DFT results

When C12H12DyNaO12 (space group C2221) is calculated with r2SCAN+rVV10, the number of electrons in occupied 2p states per O atom is 4.8 and the oxygen 2p band centre (filled states only, valence band top at zero) is -3.45 eV.
When YNi2Zn4 (space group P42/mnm) is calculated with r2SCAN, the Zn-site V_zz is 4.35 ×10²¹ V/m², the quadrupole asymmetry parameter for zinc is 0.32, the magnitude of e²qQ/h at the Zn site is 12.8 MHz and the highest pure quadrupole resonance frequency of zinc is 3.78 MHz.
We ran r2SCAN+U on FeV(P2O7)2 (space group P1) and found that its band-gap shift per unit pressure is 39.6 meV/GPa, its theoretical ∂E_g/∂(ln V) is -2.19 eV, its theoretical V(∂E_g^dir/∂V) is -2.27 eV, its d ln M/d ln V is 0.02 and its hydrostatic bulk modulus is 55.2 GPa.
We ran r2SCAN on Ti2RhPtCu2Al2 (space group P-4m2) and found that its mean Bader charge on titanium atoms is 1.47 e, its mean Bader charge on rhodium atoms is -2.33 e, its mean Bader charge on platinum atoms is -2.63 e, its mean Bader charge on copper atoms is -0.65 e and its mean Bader charge on aluminum atoms is 1.66 e.
We ran r2SCAN+rVV10 on (I2)(AsF6) (space group C2/m) and found that its As-site V_zz is -1.79 ×10²¹ V/m², its quadrupole asymmetry parameter for arsenic is 0.02, its magnitude of e²qQ/h at the As site is 13.5 MHz, its highest pure quadrupole resonance frequency of arsenic is 6.74 MHz, its I-site V_zz is -121 ×10²¹ V/m² and its quadrupole asymmetry parameter for iodine is 0.77.
We ran r2SCAN+rVV10 shifted to the HSE06 gap on K3AlS3 (space group C2/m) and found that its refractive index extrapolated to infinite wavelength is 1.84, its ε_∞ is 3.39, its index of refraction n for 589 nm light is 1.89, its birefringence in the long-wavelength limit is 0.033, its birefringence Δn at 589 nm is 0.037 and its V_d is 24.
When MgRuB (space group Cmcm) is calculated with r2SCAN, the unscreened intraband plasma energy is 4.75 eV, the lowest principal unscreened plasma frequency is 4.41 eV, the position of the lowest plasmon resonance is 13.62 eV, the α_s (opaque sample) is 55 %, the daylight transmittance of a 10 nm film is 42 % and the hyperbolic window width is 0.00 eV.
We ran HSE06 on (HCl)2(Br2) (space group P-1) and found that its theoretical band-gap energy is 3.59 eV.
When Ca2RhCuIn (space group Imm2) is calculated with r2SCAN, the mean Bader charge on calcium atoms is 1.33 e, the mean Bader charge on rhodium atoms is -1.47 e, the mean Bader charge on copper atoms is -0.77 e and the mean Bader charge on indium atoms is -0.43 e.
We ran r2SCAN+U+rVV10 on GaCrF3 (space group P-1) and found that its maximum spin moment within an atomic sphere is 2.90 μ_B.
We ran r2SCAN on IrZn13 (space group C2/m) and found that its second-order elastic constant C44 is 53.0 GPa, its second-order elastic constant C55 is 46.4 GPa, its second-order elastic constant C66 is 69.7 GPa, its second-order elastic constant C15 is 0.8 GPa, its second-order elastic constant C25 is -2.8 GPa and its second-order elastic constant C35 is 14.7 GPa.
We ran r2SCAN on TiCoGe2 (space group Pbam) (remark: metallic, and in good metals electrons carry most of the heat) and found that its Pugh ratio (K/G) is 1.79, its longitudinal sound velocity is 5.96 km/s, its transverse wave speed c_T is 3.37 km/s, its average sound velocity is 3.75 km/s, its Θ_D is 464 K and its minimum lattice thermal conductivity is 1.2 W/(m·K).
When Ba2Mg3GaSn4 (space group P-4m2) is calculated with r2SCAN, the shortest Mg–Sn bond length is 2.82 Å, the shortest Ga–Sn bond length is 2.90 Å and the shortest Ba–Sn bond length is 3.77 Å.
When C14H15FeNO2 (space group P21) is calculated with r2SCAN+rVV10, the formation energy per atom is -0.11 eV per atom.
We ran r2SCAN+U on TlMnVF6 (space group C2) and found that its CBM effective mass is 36.00 m_0.
We ran r2SCAN on CaAc2Si2 (space group P4/mbm) and found that its C_abs/V of a small sphere in water (400–700 nm) is 14 μm²/μm³ and its C_abs/V of a small sphere in water (700–1350 nm) is 3.5 μm²/μm³.
We ran r2SCAN+rVV10 on Bi2TeSI2 (space group Pm) and found that its formation energy per atom is -0.43 eV per atom.
When CaBi2ZrO6 (space group R3) is calculated with r2SCAN, the magnitude of e²qQ/h at the Zr site is 30.7 MHz and the highest pure quadrupole resonance frequency of zirconium is 9.20 MHz.
When VMoRuPt (space group Pmmm) is calculated with r2SCAN, the N(E_F) is 0.73 per eV per atom.
When RbTlCu2Cl4 (space group I222) is calculated with r2SCAN+rVV10, the b-axis hole mass m_h,b is 1.6 m_0, the effective mass of holes in the a direction is 1.8 m_0 and the hole mass parallel to the c-axis is 2.5 m_0.
When Cu2AuIn (space group Pmmn) is calculated with r2SCAN, the shortest Cu–Au bond length is 2.68 Å and the shortest Cu–In bond length is 2.72 Å.
When LaNiRhAsP (space group P4/nmm) is calculated with r2SCAN, the formation energy per atom is -1.07 eV per atom.
When BaPbSiS4 (space group P21/m) is calculated with r2SCAN+rVV10, the density of states effective mass for electrons is 0.61 m_0, the conduction band effective density of states N_c at 300 K is 1.2e+19 per cm³, the CB1–CB2 separation is 0.12 eV, the effective hole mass is 2.2 m_0, the hole density-of-states effective mass is 5.6 m_0 and the N_v at 300 K is 3.3e+20 per cm³.
We ran r2SCAN on Ba5TaN4F2 (space group Amm2) and found that its second-order elastic constant C11 is 101 GPa, its second-order elastic constant C12 is 48.7 GPa, its second-order elastic constant C13 is 39.4 GPa, its second-order elastic constant C22 is 78.6 GPa, its second-order elastic constant C23 is 36.9 GPa and its second-order elastic constant C33 is 118 GPa.